Computed values

[LAK on r2SCAN geometries] amorphous InGaZnO_x (In/Ga/Zn molar ratio 1/3/6), O atom (bonded to 2 Ga and 1 Zn; 2.91 Å from the defect) at an O vacancy (charge +2; the missing O was bonded to 2 Ga and 1 Zn; nearest metals Ga at 2.0 Å, Zn at 2.5 Å, Zn at 3.1 Å, Ga at 3.2 Å and Zn at 3.4 Å) (remark: such values missed their lab check; a learned potential made the glass; includes a lasting rearrangement of the glass): oxygen-17 quadrupolar coupling C_Q = -3.75 MHz
[HSE06 ΔSCF] Hf0.5Zr0.5O2/SiO2/Si(001), Si atom (bonded to 1 O at 1.70 Å and 2 Si at 2.42 to 2.43 Å; 0.0 Å from the defect's centre; 0.1 Å into the Si from the Si/SiO2 interface at the channel's lower face) at a Si dangling bond (backed by two Si and one O) (charge -1; 0.1 Å into the Si from the Si/SiO2 interface at the channel's lower face) in a stack (remark: atoms' shifts narrowly missed their lab check; one small model of the interface; the frozen core made Si's shifts 12% too large in test molecules): Si 2p core-level shift relative to the same atom in the defect-free structure = -1.63 eV
[r2SCAN+rVV10] single Ti adatom at a triangular-microfacet step edge (B step) on the (0001) face of Hf (remark: this method missed its lab check on barriers; functionals disagree on its spin; the slab's magnetism may be an artefact): hopping activation energy along the base of the step = 0.089 eV, Ea for step descent by hopping (initial state at the upper step edge) = 1.221 eV, step-down diffusion barrier via atomic exchange, relative to the upper-edge site = 0.498 eV
[r2SCAN+rVV10] substitutional Zr on the Se site in freestanding 2H-WSe2 monolayer (remark: not checked against measurements): neutral-state defect formation energy relative to hcp Zr and solid Se = 2.52 eV
[RPBE//rev-vdW-DF2] TaH2Cp2 adsorbed on N-terminated ε-TaN(10-11) (remark: the same calculation in rev-vdW-DF2 missed its lab check; an adsorbate's ring lies on the surface, and has nearly left its metal): formation energy w.r.t. Ta(s) + CH4(g) + H2(g) = 10.87 eV
[LAK on r2SCAN geometries] amorphous indium-gallium oxide (1:1 In:Ga), O atom (bonded to 3 In and 1 Ga at 1.97 to 2.20 Å), quenched, defect-free, sample ID 8 (remark: such values missed their lab check; a learned potential made the glass): oxygen-17 quadrupolar coupling C_Q = -2.11 MHz
[optB86b-vdW on r2SCAN geometries] tetragonal iridium dioxide [P4_2/mnm], Zn diffusion by exchange with a vacancy, replacing iridium, with an iridium-site vacancy as its partner (remark: not checked against measurements; a structure wasn't relaxed in its final electronic state; activation energies built on it missed their lab check): activation energy for migration in the [1-10] direction = 4.03 eV, upper bound on Em for in-plane migration in (110) = 4.64 eV, upper-bound activation energy for migration in three dimensions = 4.86 eV, energy of the highest solute–vacancy exchange transition state above the lowest-energy solute–vacancy pair = 2.07 eV
[HSE06] cubic Sc2O3 [Ia-3], Zr on Sc's site next to a vacancy of O, in its lowest form at each charge (remark: not checked against measurements): Ω_rel at q = 0 = 1.8 Å^3
[HSE06-D3(BJ)//r2SCAN+rVV10] amorphous Ta2O5 slab terminated with OH at an areal density of 4.7 nm⁻², etch step *Ta + *OH + HF(g) + H2O(g) → *Ta-F + H2O(g) + H2O(g) (HF turning OH into H2O, with H2O as the proton's relay), at a site with one Ta that starts bonded to O at 1.88, O at 1.89, O at 1.90, O at 1.91 and O at 2.05 Å, 1.27 nm² cell (remark: not checked against measurements; a better way to the gas may need less; one patch of a glass that a learned potential made; the surface is metastable, as it has a lower form): total desorption energy of the two gaseous products = 1.45 eV
[HSE06 (partly with r2SCAN force constants) + T-matrix and Boltzmann transport] wurtzite GaN [P63mc], interstitial Fe, charge +3, 5 unpaired electrons, no free-carrier scattering, 1e20 defects/cm³, 300 K, relaxation-time approximation (remark: the same calculation in r2SCAN missed its lab check on dopants that give free carriers; the defect's scattering is probably a little low; leaves out scattering by the defect's spin or reorientation): cut-off frequency below which phonon modes account for 50% of the lattice heat conduction = 1.6 THz, phonon mean-free-path threshold below which 50% of heat conduction occurs = 1500 nm
[transition-state theory on r2SCAN+rVV10] α-cristobalite SiO2(101) with 4.9 single silanols per nm², reaction O-Mn(iPr-amd)* + H2 → O-MnH* + HiPr-amd (co-reactant's ligand exchange; following O-H* + Mn(iPr-amd)2 → O-Mn(iPr-amd)* + HiPr-amd; the grafted Mn is bonded to one O and one OH of the surface; iPr-amd = N,N'-diisopropylacetamidinato), 1.63 nm² cell (remark: this method missed its lab check on barriers; a lower path may exist; the products lie above the transition state): log10(rate/s⁻¹) per free site from the gas at 1 Torr, 100 °C = -9.7, log10(rate/s⁻¹) per free site from the gas at 1 Torr, 200 °C = -6.8, log10(rate/s⁻¹) per free site from the gas at 1 Torr, 300 °C = -5.0, log10(rate/s⁻¹) per free site from the gas at 1 Torr, 400 °C = -3.7
[HSE06] monoclinic hafnium dioxide [P2_1/c], Ta–Ba complex (Ta(Hf)–Ba(Hf)), spin state with total moment 1 μB for defect charge +2 and 0 μB for defect charge +1 (remark: such energies were too low in their lab check): vertical photoluminescence energy for electron capture at charge +2 = 3.66 eV
[ωB97X-D3(BJ)] the reactant complex of the gas-phase protolysis MoI4 + HN(CH3)2 → Mo(N(CH3)2)I3 + HI, triplet: distance between the H and I atoms that become bonded in the reaction = 3.19 Å, Mayer bond order of the H–I bond formed in the reaction = 0.00
[r2SCAN+rVV10] tetragonal P42/nmc ZrO2 with Y substituting 12.5% of the cation sites and charge-compensating vacancies on 3.12% of the O sites, epitaxial constraint: polar phase (001), biaxial strain -2%, orientation of lowest energy for this phase, 1 SQS, Zr28Y4O62 (remark: not checked against measurements): direction-averaged optical permittivity = 4.95
[r2SCAN ΔSCF on r2SCAN+rVV10 geometries] TiO2(001) (anatase, hydroxylated, terminal OH at 4.7 nm⁻²), O atom (in HI2OTi; bonded to H and Ti, and to Ti of the surface; donating an H bond to O) of the adsorbed product of the step O-TiI3* + H2O → O-TiI2(OH)* + HI (earlier: TiI4 binds at O-H and loses I as HI), surface coverage 0.78 nm⁻² (remark: its lab check passed, but had no case like this; the real surface's full reconstruction is left out; the product may have lower forms): O 1s core ionization energy (relative to the vacuum level of the surface with no adsorbate, calibrated using one experimental peak) = 536.46 eV, oxygen 1s core-electron binding energy shift (ΔCEBE) from the same level in the substrate = 0.81 eV, O 1s initial-state shift vs. the substrate line = 0.00 eV, final-state (screening) contribution to the O 1s binding energy shift from the substrate line = 0.81 eV
[transition-state theory with Eckart tunneling on ωB97M-V//ωB97X-D3(BJ)] gas-phase ligand exchange Cu(dmap)2 + AlCl3 → Cu(dmap)Cl + Al(dmap)Cl2, dmap: 1-dimethylamino-2-propoxide (remark: not checked against measurements; in ωB97M-V at 300 °C it's limited by collisions, so only an upper bound; overstated, as the saddle lies below the reactants; the pair may be trapped as a complex): log10 of the reaction efficiency k/k_coll at 100 °C in the high-pressure limit = 0.0, log10 of the reaction efficiency k/k_coll at 200 °C in the high-pressure limit = 0.0, log10 of the reaction efficiency k/k_coll at 300 °C in the high-pressure limit = 0.0, log10 of the reaction efficiency k/k_coll at 400 °C in the high-pressure limit = 0.0